When a single W adatom on one layer of pseudomorphic Zn on Cu(111) is calculated with RPBE (remark: the same calculation in r2SCAN+rVV10 missed its lab check on metal adatoms; the adatom is metastable, as it's lower once it enters or rearranges the surface; functionals disagree on its spin; the added element's arrangement is assumed), the adsorption energy relative to the free atom (negative = bound) is -3.227 eV.
We ran RPBE on a single Ru adatom on the Ru_0.75Zr_0.25 surface alloy on Ru(0001) (alloyed in the top layer only) (remark: the same calculation in r2SCAN+rVV10 missed its lab check on metal adatoms; the added element's arrangement is assumed) and found that its adsorption energy relative to the free atom (negative = bound) is -5.353 eV.